Simulation summary

Q: What does PBEsol ΔSCF on r²SCAN+rVV10 geometries give for an S atom (in CH3S; bonded to C, and to 2 Si of the surface) of reacted MeSH (split into CH3S (on Si) and H (on Si)) on clean (010) face of orthorhombic NiSi (Pnma, shortest axis b) (0.89 nm⁻² coverage) (remark: not checked against measurements; the thin slab distorts; the surface is metastable, as it has a lower form; other products may be lower)?
A: The core-level S 2p3/2 binding-energy shift (relative to S bonded to H and C in gaseous MeSH, after adding the adsorbate-free surface's work function) is -1.87 eV.

Q: What does HSE06-D3//r²SCAN+rVV10 give for SiCl4 adsorbed on an α-cristobalite SiO2(101) slab carrying 4.9 Cl per nm² (molecular adsorption, coverage 0.61 nm⁻²) (remark: not checked against measurements)?
A: The adsorption energy (negative if bound) is -0.43 eV.

Task: estimate the r²SCAN result for F on O's site in amorphous In-Ga-Zn oxide (In:Ga:Zn = 1:1:2) (at an O site originally bonded to Zn at 1.88 Å, Zn at 1.88 Å, In at 2.08 Å, Fermi level at the conduction band minimum, against ½F2 and ½O2) (remark: a learned potential made the glass; not checked against measurements; one site in one model; may include the glass's own relaxation).
Answer: formation energy (charge +1) -1.35 eV

Q: What does r²SCAN+rVV10 give for wz-GaN:Mg,Hf with 8.33% Mg and 8.33% Hf as percentages of all cation sites (film orientation (0001), -2% biaxial strain, Ga40Mg4Hf4N48 simulation cell, one quasi-random structure) (remark: the same calculation in HSE06 missed its lab check)?
A: The computed band gap (counting any defect levels) is 2.30 eV.

Task: estimate the PBE0-D3(BJ) result for the gas-phase reaction Si(NCO)4 + NH3 → Si(NCO)3(NH2) + HNCO (remark: not checked against measurements).
Answer: reaction enthalpy at 298 K 23.6 kJ/mol and reaction entropy at 298 K and 1 bar 31 J/(mol K)

Q: What does PBEsol ΔSCF on r²SCAN+rVV10 geometries give for a C atom (in C5HF6O2; bonded to 3 F and C; one of 2 alike) of reacted hexafluoroacetylacetone (enol) (split into C5HF6O2 (on In and Zn) and H (on O)) on bare, unpassivated amorphous InGaZnO4 (0.86 nm⁻² coverage) (remark: its lab check passed, but had no case like this; one small patch, and a learned potential made the glass; other products may be lower; less sure, as electrons probably drifted into a level that the hole pulls down)?
A: The core-level C 1s binding energy (from the vacuum level of the adsorbate-free surface, calibrated to one measured line) is 297.80 eV.

Q: What does r²SCAN+rVV10 give for Pca2₁ Hf0.5Zr0.5O2 with 18.8% Y on cation sites, compensated by vacancies on 4.69% of O sites (zero external stress, random alloy modelled by one Hf13Zr13Y6O61 SQS) (remark: the polar phase is strongly distorted; a more distorted form of the stress-free polar phase is lower)?
A: The mean static permittivity (at fixed strain) is 25.5, the static permittivity along the long axis a (at fixed strain) is 20.8, the static permittivity along b (at fixed strain) is 23.9 and the static permittivity along the polar axis c (at fixed strain) is 31.8.

Q: What does scalar-relativistic LDA give for the C + Si system (two neutral atoms in free space) (lowest state found, head-on (180° c.m. scattering), c.m. energies) (remark: not checked against measurements)?
A: The distance of closest approach (at 1 eV) is 1.245 Å, the distance of closest approach (at 3 eV) is 1.200 Å, the distance of closest approach (at 10 eV) is 1.092 Å, the distance of closest approach (at 30 eV) is 0.919 Å, the distance of closest approach (at 100 eV) is 0.662 Å and the distance of closest approach (at 300 eV) is 0.4626 Å.

Q: What does optB88-vdW//rev-vdW-DF2 give for Mo(cyclo[CCHCHCHCH])Cp adsorbed on Si-terminated hexagonal MoSi2(10-11) (remark: the same calculation in rev-vdW-DF2 missed its lab check)?
A: The formation energy (against Mo(s), CH4(g) and H2(g)) is 9.79 eV.

Task: estimate the HSE06 result for an Os interstitial in silicon (Si) (charge 0, spin 1, about Td symmetry, nucleus: Si with 4 Si at 2.32 to 2.39 Å and 1 Os at 2.45 Å, 2.45 Å from the atom with the most spin, mean of 4 alike).
Answer: net spin on the atom (in its Voronoi cell) 0.148 electrons, net s spin on the atom (in its PAW sphere) 0.004 electrons, net p spin on the atom (in its PAW sphere) 0.060 electrons and net d spin on the atom (in its PAW sphere) -0.001 electrons

Q: What does r²SCAN give for a Si dangling bond (backed by three Si, a centre of the Pb family) near the interface of Si(110)/SiO2 interface (0.7 Å into the Si from interface 2, total charge 0, reaction: Si• + H2O → Si-OH + H) (remark: one path at one site in one model; the bonds that change differ from those named; the released atom ends up bonded, not free; the products have a lower arrangement; not checked against measurements)?
A: The energy of the final state relative to the neutral dangling bond alone and H2O in the gas is 0.47 eV.

Task: estimate the HSE06-D3(BJ)//r²SCAN+rVV10 result for the reaction Hf(NEtMe)4 → HfC12H32N4(H)* (in which the surface's O-H bond parts, with what it took from the surface in brackets; Hf(NEtMe)4 = tetrakis(ethylmethylamido)hafnium) at a full inhibitor layer of butylphosphonic acid (bound by BuPO3H2 + OH* → PC4H10O3* + H2O; 3.3 per nm²), less one molecule per cell, on a-HfO2 (6.7 OH/nm²) (1.19 nm² surface unit cell) (remark: not checked against measurements; one patch of a glass that a learned potential made).
Answer: reaction energy (from the separated reactants to the adsorbed products) -1.91 eV

Task: estimate the rev-vdW-DF2 result for the reaction Ti(N(CH3)2)2(Cp)* → Ti(N(CH3)2)(Cp)* + N(CH3)2* on Al-terminated Al3Ti(110) (remark: this method puts whole depositions too far uphill).
Answer: reaction energy (each species adsorbed separately) -0.46 eV

Task: estimate the CCSD(T)//PBE0-D3(BJ) result for the gas-phase reaction SiH3(NsBu2) + H2O → SiH3(OH) + HNsBu2 (remark: not checked against measurements; the barrier from the reactants' complex may be much higher).
Answer: activation enthalpy at 298 K (one step, from separated reactants) 72.6 kJ/mol

Task: estimate the r²SCAN+rVV10 result for the reaction [C2H5S]* + Hf(NMe2)4 → NMe2* + [C2H5S]Hf(NMe2)3 (Hf(NMe2)4 = tetrakis(dimethylamido)hafnium) at a full inhibitor layer of ethanethiol (bound by EtSH → C2H5S* + ½ H2; 6.1 per nm²), less one molecule per cell, on clean (111) surface of copper (1.48 nm² surface unit cell) (remark: not checked against measurements).
Answer: reaction energy (from the separated reactants to the separated products) 1.24 eV

Task: estimate the B3LYP-D4/C-PCM result for the H2SO4-facilitated splitting of the Si–N linkage of Si(OH)3-NH2 (a molecular model of silicon nitride) by water in aqueous media (associative mechanism, 3 additional explicit waters, preformed etchant complex at 1 mol/L) (remark: this method missed its lab check; ωB97M-V's Si-N barriers are far below those from measured etch rates).
Answer: Gibbs energy rise at 25 °C (between the two points that set ωB97M-V's barrier) 25.4 kJ/mol

Q: What does harmonic transition-state theory on RPBE//rev-vdW-DF2 give for the reaction C2H2* + O* → CHC* + OH* on Ni(111)?
A: The log10 of the forward rate constant in s⁻¹ (200 °C, per site at unit coverages) is -2.3, the log10 of the forward rate constant in s⁻¹ (300 °C, per site at unit coverages) is 0.5, the log10 of the forward rate constant in s⁻¹ (400 °C, per site at unit coverages) is 2.5 and the log10 of the backward rate constant in s⁻¹ (300 °C, per site at unit coverages) is 5.0.

Q: What does ωB97M-V//ωB97X-D3(BJ) give for the gas-phase silylation SiH3Cl + SiH4 → Si2H6 + HCl (remark: not checked against measurements)?
A: The activation enthalpy at 298 K (from separated reactants, singlet path) is 245.3 kJ/mol.

Task: estimate the scalar-relativistic r²SCAN result for the Tc + In system (two neutral atoms in free space) (lowest electronic state found, classical scattering, repulsive part of the potential, In projectile on a stationary Tc target, lab-frame energy) (remark: not checked against measurements).
Answer: nuclear stopping cross section (at 217 eV) 564 eV Å², nuclear stopping cross section (at 652 eV) 1070 eV Å², nuclear stopping cross section (at 2173 eV) 2000 eV Å² and nuclear stopping cross section (at 6518 eV) 3300 eV Å²

Task: estimate the r²SCAN+rVV10 result for a C atom (in C9H15Pt; bonded to 3 H and Pt; 4.0 Å above the adsorbate-free surface's top heavy atom; one of 2 alike) of the adsorbed product of the step Pt(MeCp)Me3 → C9H15Pt* + H* (Pt(MeCp)Me3 dissociates at a C-H bond of the ring's methyl) on p(2×2)-O/Ir(111) (0.25 ML, fcc hollow) (0.98 nm⁻² coverage) (remark: the product may have lower forms).
Answer: bond length C-H 1.09 Å and bond length C-Pt 2.05 Å

Q: What does PBEsol give for antipolar orthorhombic (Pbca) ZrO2 with Y on 12.5% of the cation sites and compensating vacancies on 3.12% of the O sites, with the dopants filling adjacent cation planes in turn, normal to the polar phase's c axis (relaxed lattice, Zr28Y4O62 simulation cell) (remark: not checked against measurements)?
A: The computed band gap (counting any defect levels) is 3.61 eV.

Task: estimate the r²SCAN+rVV10 result for the reaction MoCl5 → MoCl4* + Cl* at a full inhibitor layer of trimethoxy(propyl)silane (bound by Si(nPr)(OMe)3 → SiC6H15O3* + ½ H2; 1.9 per nm²) on bare Ru(0001) (1.57 nm² cell) (remark: an unconfirmed saddle; the inhibitors move aside, over an unknown barrier).
Answer: Bader charge of the reacting Ru atom at the transition state 0.13 e, Bader charge of the reacting Mo atom at the transition state 1.46 e and Bader charge of the reacting Cl atom at the transition state -0.54 e

Q: What does ωB97M-V//r²SCAN+rVV10 with a CCSD(T) cluster correction give for the reaction GeH4(g) + H* → GeH3* + H2(g) (exchange with a surface group; the molecule's Ge atom gives one of its own H atoms to the leaving group, and takes the surface's) at a surface Ge atom next to Si on (2×1) phase of H-covered Si(001) (surface cell area 2.36 nm²) (remark: not checked against measurements)?
A: The adsorption energy before reaction (negative if bound) is -0.26 eV, the reaction energy (from the separated reactants to the separated products) is -0.44 eV, the reaction energy (from the separated reactants to the adsorbed products, before desorption) is -0.47 eV and the desorption energy of the gaseous product is 0.03 eV.

Task: estimate the HSE06 result for wz-AlN:Li,Ti with 8.33% Li and 16.7% Ti as percentages of all cation sites (0 GPa, Al36Ti8Li4N48 quasirandom supercell, single configuration, one polar domain) (remark: not checked against measurements).
Answer: piezoelectric constant e33 1.94 C/m², piezoelectric constant e31 -0.50 C/m², piezoelectric constant e15 -0.21 C/m² and piezoelectric constant e31,f of a clamped film -1.37 C/m²